Computed values

ordered Ti3Ga0.75Al0.25 (space group P4/mmm, No. 123) by r2SCAN meta-GGA -> formation enthalpy -0.32 eV/atom
Ti2Ir2PdCuAl2 (space group P-4m2) by r2SCAN meta-GGA -> imaginary part of the interband dielectric function at 0.5 eV 52, imaginary part of the interband dielectric function at 0.75 eV 23, imaginary part of the interband dielectric function at 1 eV 13, imaginary part of the interband dielectric function at 1.25 eV 15, imaginary part of the interband dielectric function at 1.5 eV 20, imaginary part of the interband dielectric function at 2 eV 19
NaTlHgS2 (space group C2/m) by r2SCAN meta-GGA -> r2SCAN Eg w/o SOC 1.21 eV
GaIrS3 (space group P21/m, No. 11) by r2SCAN + SOC -> VB spin splitting 0.00 meV, valence-band spin-splitting coefficient α 0.00 eV Å, energy separation of the spin-split conduction bands 0.00 meV, conduction-band spin-splitting coefficient α 0.00 eV Å